Simulation summary

Crystal & Symmetry & Functional & Result \\
\hline
intermetallic Sr$_{3}$Pt$_{8}$Bi & R3m & DFT (r2SCAN) & resistivity times mean free path along worst axis 23.5 ×10⁻¹⁶ Ω m² \\
MgZnGa4 & Pmmm & DFT (r2SCAN) & resistivity times mean free path along worst axis 8.05 ×10⁻¹⁶ Ω m² \\
orthorhombic MnFeP & - & DFT (r2SCAN) & resistivity times mean free path along worst axis 71.6 ×10⁻¹⁶ Ω m²; spin polarisation of current 55 % \\
SrPtGeSi & Cmcm & DFT (r2SCAN) & resistivity times mean free path along worst axis 39.2 ×10⁻¹⁶ Ω m² \\
intermetallic Zr$_{2}$Ni$_{4}$GaAl & P-3m1 & DFT (r2SCAN) & resistivity times mean free path along worst axis 14.5 ×10⁻¹⁶ Ω m² \\
LaPdGaN (lanthanum palladium gallium nitride) & P4/nmm & DFT (r2SCAN) & resistivity times mean free path along worst axis 20.7 ×10⁻¹⁶ Ω m² \\
ScHf3Al8 & R3m & DFT (r2SCAN) & resistivity times mean free path along worst axis 28.9 ×10⁻¹⁶ Ω m² \\
intermetallic V$_{3}$Co$_{5}$ & Cmmm & DFT (r2SCAN) & resistivity times mean free path along worst axis 18.2 ×10⁻¹⁶ Ω m²; spin polarisation of current 26 % \\
Zr2NiAs & Amm2 & DFT (r2SCAN) & resistivity times mean free path along worst axis 24.6 ×10⁻¹⁶ Ω m² \\
Ba6RhAg2Au & P21/c & DFT (r2SCAN) & resistivity times mean free path along worst axis 65.8 ×10⁻¹⁶ Ω m² \\
CuAl2Se3S & P1 & DFT (r2SCAN) & resistivity times mean free path along worst axis 141 ×10⁻¹⁶ Ω m²; spin polarisation of current -98 % \\
Zr2SnC MAX phase & P63/mmc & DFT (r2SCAN) & resistivity times mean free path along worst axis 26.6 ×10⁻¹⁶ Ω m² \\
La2Mg3Sn2 & C2/m & DFT (r2SCAN) & resistivity times mean free path along worst axis 33.9 ×10⁻¹⁶ Ω m² \\
intermetallic ZrTiPt & Imma & DFT (r2SCAN) & resistivity times mean free path along worst axis 21.5 ×10⁻¹⁶ Ω m² \\
intermetallic BaAgAu & P-6m2 & DFT (r2SCAN) & resistivity times mean free path along worst axis 37.7 ×10⁻¹⁶ Ω m² \\
intermetallic Ca$_{3}$Pd$_{4}$Al$_{4}$ & Immm & DFT (r2SCAN) & resistivity times mean free path along worst axis 24.8 ×10⁻¹⁶ Ω m² \\
intermetallic BaCu$_{2}$Sn & P6$_{3}$/mmc & DFT (r2SCAN) & resistivity times mean free path along worst axis 36.1 ×10⁻¹⁶ Ω m² \\
Sc$_{2}$Ir$_{5}$GeSi$_{2}$ & P4/mbm & DFT (r2SCAN) & resistivity times mean free path along worst axis 61.9 ×10⁻¹⁶ Ω m² \\
intermetallic Cu$_{3}$Au$_{4}$Ga & Cmmm & DFT (r2SCAN) & resistivity times mean free path along worst axis 16.5 ×10⁻¹⁶ Ω m² \\
DyPdSn & Pnma & DFT (r2SCAN) & resistivity times mean free path along worst axis 26.3 ×10⁻¹⁶ Ω m² \\
Au$_{2}$InGeTe$_{4}$ & I-4 & r²SCAN+rVV10 & resistivity times mean free path along worst axis 84.9 ×10⁻¹⁶ Ω m² \\
TbOs2Si2 & I4/mmm & DFT (r2SCAN) & resistivity times mean free path along worst axis 14.5 ×10⁻¹⁶ Ω m² \\
intermetallic CaY$_{3}$ & R-3m & DFT (r2SCAN) & resistivity times mean free path along worst axis 33.5 ×10⁻¹⁶ Ω m² \\
TiCu5Zn2 & I4/mmm & DFT (r2SCAN) & resistivity times mean free path along worst axis 39.8 ×10⁻¹⁶ Ω m² \\